Calculated properties

| crystal | space group | case | functional | result |
|---|---|---|---|---|
| Ta-Ag-Pd compound TaAgPd | Ama2, No. 40 | - | r2SCAN meta-GGA | density of states within about 0.4 eV of the Fermi level 0.481 states/eV per atom; shear modulus (Hill average) 55.64 GPa; Young's modulus (Hill average) 152.3 GPa; highest zone-centre vibration of the computed cell 198.5 cm⁻¹; Poisson's ratio (Hill average) 0.368; longitudinal speed of sound in a polycrystal 4.454 km/s |
| Ca<sub>2</sub>Sn<sub>3</sub>O<sub>8</sub> (calcium tin oxide) | C2/m, No. 12 | - | r2SCAN meta-GGA | shortest distance from Sn to its first shell of neighbours 2.039 Å; longest distance from Sn to its first shell of neighbours 2.162 Å |
| CsRb<sub>2</sub>InBr<sub>4</sub> (cesium rubidium indium bromide) | P2/m, No. 10 | uniaxial strain ε = +1.2% along [010] | HSE06 hybrid DFT | computed band gap 4.0 eV |
| CaGeLa<sub>2</sub>O | P4/mmm, No. 123 | lattice fixed to that of CaLa<sub>2</sub>SnO | DFT (PBEsol) | density of states within about 0.2 eV of the Fermi level 0.866 states/eV per atom; Drude plasma energy (mean over directions) 3.937 eV; Drude plasma energy (in the basal plane) 3.982 eV; Drude plasma energy (along c) 3.847 eV; resistivity times mean free path, ρλ (mean over directions) 13.67 10⁻¹⁶ Ω m²; resistivity times mean free path, ρλ (in the basal plane) 13.39 10⁻¹⁶ Ω m² |
| HfCuSi2 | P4/nmm | +2.4% biaxial strain in the (001) plane, other dimensions held | DFT (PBEsol) | density of states within about 0.2 eV of the Fermi level 0.423 states/eV per atom; energy relative to the unstrained cell 17.83 meV/atom; mean in-plane stress, positive in tension 7.543 GPa |
| WMn2Pt | P4/mmm | +1.6% uniaxial strain along [110], other dimensions held | PET-OMat-S (machine-learned potential) | energy relative to the unstrained cell 2.420 meV/atom; uniaxial stress, positive in tension 3.695 GPa |
| Mg<sub>3</sub>Se<sub>2</sub>Te<sub>3</sub>Zn<sub>2</sub> | R3m, No. 160 | - | PET-MAD-S 1.6 (machine-learned potential) | volume 29 Å³/atom |
| MgMnPt2 | Pmmm | +0.75% uniaxial strain along [110] | PBEsol+SOC | computed band gap 0.0 eV |
| Cu<sub>6</sub>SSe<sub>7</sub>SnW | R3m, No. 160 | - | DFT (PBEsol) | volume 21 Å³/atom |
| B<sub>2</sub>CdO<sub>6</sub>Pb | R-3, No. 148 | -1.2% (10-10) biaxial strain | r2SCAN meta-GGA | lattice constant c 15.89 Å; density 6.510 g/cm³; mean distance to the nearest neighbour 1.543 Å; shortest distance from B to its first shell of neighbours 1.374 Å; longest distance from B to its first shell of neighbours 1.376 Å; strain normal to the (10-10) plane 1.065 % |
| InGaSb<sub>2</sub> (indium gallium antimonide) | P2/m, No. 10 | - | PBEsol+D3 | density of states within about 0.2 eV of the Fermi level 0.515 states/eV per atom; mean Fermi velocity 8.453 10⁵ m/s |
| Al<sub>3</sub>N<sub>2</sub>P | I-4m2, No. 119 | - | r2SCAN meta-GGA | computed band gap 0.5 eV |
| RbInSbH | P3m1 | - | WC | volume 29 Å³/atom |
| Ag<sub>2</sub>Bi<sub>2</sub>K<sub>2</sub>NaRb | Pm, No. 6 | - | PET-OMat-S (machine-learned potential) | bulk modulus 15 GPa |
| Ta-Nb-Mo compound TaNb<sub>7</sub>Mo<sub>4</sub> | I4/mmm, No. 139 | - | BEEF-vdW | density of states within about 0.4 eV of the Fermi level 1.002 states/eV per atom; energy of mixing from Ta2Mo and Nb2Mo in the P4/mmm structure 4.072 meV/atom |
| Zn-Pd-Cu compound ZnPd<sub>2</sub>Cu | Fm-3m, No. 225 | - | r2SCAN+rVV10 | volume 13 Å³/atom |